* low-density amorphous InGaZnO4 (4.75 g/cm³), O atom (bonded to 1 Ga and 2 Zn; 2.92 Å from the defect) at interstitial H (charge +1; as a hydroxyl; nearest metals Ga at 2.2 Å, Zn at 2.3 Å, Zn at 2.4 Å, In at 3.1 Å and Ga at 3.1 Å): r²SCAN (remark: not checked against measurements; a learned potential made the glass; includes a lasting rearrangement of the glass; without the cell's charged background, about 0.2 eV higher per unit of positive charge; with the core hole its sign may differ) initial-state O 1s core-level binding energy shift relative to the O average in the defect-free film 0.49 eV, initial-state O 1s core-level shift (CLS) from the same atom's binding energy in the pristine structure -0.08 eV
* a-InGaZnO (In:Ga:Zn = 5:1:6), O atom (bonded to 2 In, 1 Ga and 1 Zn; 2.86 Å from the defect) at an O vacancy holding two H (charge 0; as two H on metals; the missing O was bonded to 1 In, 1 Ga and 1 Zn; nearest metals Zn at 1.9 Å, Ga at 1.9 Å, In at 2.3 Å, Zn at 3.4 Å and Zn at 3.5 Å): r²SCAN (remark: not checked against measurements; a learned potential made the glass; with the core hole its sign may differ) initial-state O 1s core-level binding energy shift relative to the O average in the defect-free film 0.16 eV, initial-state O 1s core-level shift (CLS) from the same atom's binding energy in the pristine structure 0.04 eV
* amorphous In-Ga-Zn oxide (In:Ga:Zn = 2:1:1), O atom (bonded to 2 In and 1 Ga; 2.81 Å from the defect) at interstitial H (charge +1; as a hydroxyl; nearest metals Ga at 2.5 Å, In at 2.6 Å, In at 2.6 Å, Zn at 2.8 Å and In at 2.9 Å): r²SCAN (remark: not checked against measurements; a learned potential made the glass; without the cell's charged background, about 0.2 eV higher per unit of positive charge; with the core hole its sign may differ) initial-state O 1s core-level binding energy shift relative to the O average in the defect-free film 0.07 eV, initial-state O 1s core-level shift (CLS) from the same atom's binding energy in the pristine structure 0.27 eV
* a-InGaZnO (In:Ga:Zn = 3:1:2), O atom (bonded to 2 In and 1 Ga; 2.86 Å from the defect) at an O vacancy holding one H (charge +1; as H on metal; the missing O was bonded to 3 In and 1 Zn; nearest metals Zn at 2.0 Å, In at 2.2 Å, In at 2.5 Å, In at 2.5 Å and In at 3.6 Å): r²SCAN (remark: not checked against measurements; a learned potential made the glass; without the cell's charged background, about 0.2 eV higher per unit of positive charge; with the core hole its sign may differ) initial-state O 1s core-level binding energy shift relative to the O average in the defect-free film -0.31 eV, initial-state O 1s core-level shift (CLS) from the same atom's binding energy in the pristine structure 0.30 eV
* amorphous In-Ga-Zn oxide (In:Ga:Zn = 2:2:1), O atom (bonded to 4 In; 3.54 Å from the defect) at interstitial H (charge +1; as a hydroxyl; nearest metals In at 2.3 Å, In at 2.6 Å, In at 2.7 Å, In at 2.7 Å and Ga at 3.0 Å): r²SCAN (remark: not checked against measurements; a learned potential made the glass; includes a lasting rearrangement of the glass; without the cell's charged background, about 0.2 eV higher per unit of positive charge; with the core hole its sign may differ) initial-state O 1s core-level binding energy shift relative to the O average in the defect-free film 0.28 eV, initial-state O 1s core-level shift (CLS) from the same atom's binding energy in the pristine structure -0.01 eV
* a-InGaZnO (In:Ga:Zn = 1:3:2), O atom (of a hydroxyl; neighbours Ga at 1.88 Å (which has 4 O), In at 2.14 Å (5 O); H at 1.007 Å; 1.01 Å from the defect) at interstitial H (charge +1; as a hydroxyl; nearest metals Ga at 2.4 Å, In at 2.7 Å, In at 2.7 Å, Ga at 3.0 Å and Zn at 3.3 Å): r²SCAN (remark: not checked against measurements; a learned potential made the glass; without the cell's charged background, about 0.2 eV higher per unit of positive charge; with the core hole its sign may differ) initial-state O 1s core-level binding energy shift relative to the O average in the defect-free film 0.74 eV, initial-state O 1s core-level shift (CLS) from the same atom's binding energy in the pristine structure 1.20 eV
* amorphous-phase Ga2O3, O atom (bonded to 4 Ga; 3.17 Å from the defect) at an O vacancy (charge 0; the missing O was bonded to 3 Ga; nearest metals Ga at 1.5 Å, Ga at 1.7 Å, Ga at 2.0 Å, Ga at 2.8 Å and Ga at 3.1 Å): r²SCAN (remark: not checked against measurements; a learned potential made the glass; with the core hole its sign may differ) initial-state O 1s core-level binding energy shift relative to the O average in the defect-free film 0.10 eV, initial-state O 1s core-level shift (CLS) from the same atom's binding energy in the pristine structure -0.20 eV
* a-InGaZnO (In:Ga:Zn = 4:2:3), O atom (bonded to 2 In, 1 Ga and 1 Zn; 2.82 Å from the defect) at an O vacancy holding one H (charge -1; as H on metal; the missing O was bonded to 1 In, 1 Ga and 2 Zn; nearest metals In at 1.4 Å, In at 2.1 Å, In at 2.1 Å, Zn at 3.0 Å and Ga at 3.4 Å): r²SCAN (remark: not checked against measurements; a learned potential made the glass; metals trap two of the electrons, and in HSE06 such forms are almost never as stable as charge +1; without the cell's charged background, about 0.2 eV higher per unit of positive charge; with the core hole its sign may differ) initial-state O 1s core-level binding energy shift relative to the O average in the defect-free film 0.63 eV, initial-state O 1s core-level shift (CLS) from the same atom's binding energy in the pristine structure 0.06 eV